DFT results

formula  space group  method  volume [Å³ per atom]
trigonal Ga$_3$P$_2$As  P3m1  PET-OMat-S (machine-learned potential)  21.8